First-principles data

r2SCAN+SOC gives a Nb dopant on a Zr site (NbZr) (next to 6 S) in a sheet of Hf3 S8 Te2 Zr2 (on 1 of 4 sublattice sites) a vacuum work function of 5.17 eV.

PBEsol gives Cs1 P2 Ru2 (I4/mmm, #139) a C33 of 56.13 GPa, a C44 of 21.72 GPa, an isotropic Poisson ratio (VRH) of 0.245, an isotropic aggregate VP of 4.138 km/s, a vt (polycrystal) of 2.404 km/s and a Debye temperature (elastic) of 283.0 K.

HSE03 gives Ag1 Al1 Cd2 S4 (I-42m, #121) a calculated E_gap of 2.26 eV.

rev-vdW-DF2 predicts that Cu1 Ir3 Zn4 (I4/mmm, #139) has a mean density of states in a window of roughly ±0.2 eV centred on EF of 0.390 states/eV per atom.

HSE06 gives the Ca1 Cu2 Mg2(010) surface (C2/m, #12) (film 8.1 angstroms in thickness) a vacuum work function of 3.43 eV.

PBEsol gives a Mn dopant on a W site (MnW) in tetragonal SrWO4 (on 1 of 8 sublattice sites) a calculated energy gap between occupied and unoccupied states of 0.000 eV.

PBEsol gives the C1 Mg2 N1 Ti4(11-20) surface (P-3m1, #164) (film 6.1 angstroms in thickness) a vacuum work function of 3.34 eV.

PBEsol gives the Ga3 N2 P1(10-10) surface (P31m, #157) (film 5.1 angstroms in thickness) a specific surface energy of 0.94 J/m².

PBEsol gives C1 Hf3 N2 Nb1 (Imm2, #44) a mean density of states in a window of roughly ±0.2 eV centred on EF of 0.444 states/eV per atom, a Voigt–Reuss–Hill shear modulus of 122.5 GPa, a Hill-averaged Young's modulus of 314.4 GPa, an isotropic Poisson ratio (VRH) of 0.283, an isotropic aggregate VP of 5.753 km/s and a vt (polycrystal) of 3.164 km/s.

BEEF-vdW predicts that a Sb dopant on a Zn site (SbZn) in Cd3 S1 Se3 Zn1 (Amm2, #38) (on 1 of 4 sublattice sites) (remark: doubtful: it includes the strain energy of another functional's geometry) has a substitution energy E_sub of 2.46 eV.

HSE06 predicts that the (111) surface of Fe (Fm-3m) (7.9 Å film) (remark: doubtful: it includes the strain energy of another functional's geometry) has a specific surface energy of 1.91 J/m². When Fe (phase not stated) is measured, the mean surface energy is 1.95 J/m² (crystal-vapour).

revTPSS predicts that GeO2 (Pnma) (remark: doubtful: it includes the strain energy of another functional's geometry) has a formation energy of -1.50 eV per atom. Experiment gives GeO2 (amorphous) a formation enthalpy of -128.3 kcal/mol, or -1.855 eV/atom (298 K, glass).

HSE06 gives Cu2 Hg1 Se2 Si1 Te2 (Fmm2, #42) a formation energy of -0.32 eV per atom.

PBEsol gives Cs1 La1 Na1 O6 Ru1 (F-43m, #216) a V/N of 15.3 Å3/atom.

MACE-MPA-0 (machine-learned potential) gives Al1 Cu1 Nb1 Ni1 (I-4m2, #119) a Voigt–Reuss–Hill shear modulus of 54.56 GPa, a Hill-averaged Young's modulus of 148.3 GPa, a C11 of 210.4 GPa, a C12 of 157.1 GPa, a C44 of 87.85 GPa and an isotropic Poisson ratio (VRH) of 0.359.

r2SCAN+SOC gives the Pd1 Rh1(11-20) surface (P3m1, #156) (film 8.1 angstroms in thickness) a mean density of states in a window of roughly ±0.2 eV centred on EF of 1.573 states/eV per atom.

r2SCAN gives the (10-10) surface of Sc6WSb2 (P-62m) (6.5 Å film) a specific surface energy of 1.03 J/m².

HSEsol gives a neutral Pt vacancy in TiPtAl (P63/mmc) (36-atom cell) a mean density of states in a window of roughly ±0.4 eV centred on EF of 0.514 states/eV per atom.

r2SCAN+rVV10 predicts that the Ga2 Se1 Si1(110) surface (I-42d, #122) (film 4.0 angstroms in thickness) has a calculated E_gap of 1.64 eV.

PBEsol predicts that the F4 Nb1 O1 Tl1(100) surface (C2, #5) (film 9.3 angstroms in thickness) has an electron affinity of 3.92 eV.

HSE06 predicts that I6 Rb1 Tl2 Y1 (R3, #146) has a calculated E_gap of 4.00 eV.

r2SCAN+D3(BJ)-ATM gives an Ag dopant on a Cd site (AgCd) in ordered Cd0.5Zn0.5O (Pna21, #33) (on 1 of 8 sublattice sites) a total spin magnetic moment of the cell of 1 μB and a highest spin magnetic moment among all atomic sites of 0.310 μB.

PBEsol gives Ca3Mg3In2Ga (P-62m) (remark: doubtful) a mean density of states in a window of roughly ±0.2 eV centred on EF of 0.527 states/eV per atom.

HISS predicts that a 2D slab of C3NH5Br (P-1, #2) (2-layer) has a calculated minimum vertical band gap of 5.417 eV and a hole eff. mass (directional harmonic avg.) of 5.563 mₑ.